DFT results

Compound  Case  Theory  Remark  Result
amorphous SiO2 surface with OSiMe3 and OH coverages of 2.1 and 2.1 nm⁻², respectively  etch step (*O)3Si(OSi(CH3)3) + HF(g) + HF(g) → (*O)3SiF + HF(g) + Si(CH3)3(OH)(g) (HF replacing OSi(CH3)3, with a second HF as the proton's relay), at the Si that starts bonded to O at 1.59, O at 1.61, O at 1.65 and O at 1.65 Å, whose 1.59 Å bond breaks, 1.45 nm² cell  RPBE//r2SCAN+rVV10  not checked against measurements; one patch of a glass that a learned potential made; one site of one small amorphous model  combined adsorption energy E_ads of both molecules in the pre-reaction complex (negative if favourable) -0.04 eV
β-Si3N4(0001) (NH2: 6.0 nm⁻², NH: 6.0 nm⁻²)  etch step (*N)2Si(OH)2 + H2O(g) + H2O(g) → (*N)Si(OH)3 + *NH + H2O(g) (H2O breaking the Si-N back bond, with a second H2O as the proton's relay; once the site has reacted with 1 H2O; the site also has a dative bond to *NH2), 1.50 nm² cell  HSE06-D3(BJ)//r2SCAN+rVV10  not checked against measurements  combined adsorption energy E_ads of both molecules in the pre-reaction complex (negative if favourable) -1.12 eV
Ge(100)-(2×1), with one H on each dimer atom  etch step (*Ge)2(*GeH)Ge(OH) + H2O(g) + H2O(g) → (*Ge)2Ge(OH)2 + *GeH2 + H2O(g) (H2O breaking the Ge-Ge dimer bond, with a second H2O as the proton's relay), 1.28 nm² cell  RPBE//r2SCAN+rVV10  not checked against measurements  combined adsorption energy E_ads of both molecules in the pre-reaction complex (negative if favourable) -0.31 eV; reaction energy ΔEr (free reactants → free products) 0.29 eV; reaction energy from separated reactants to adsorbed products 0.30 eV; energy required to desorb the volatile reaction product -0.01 eV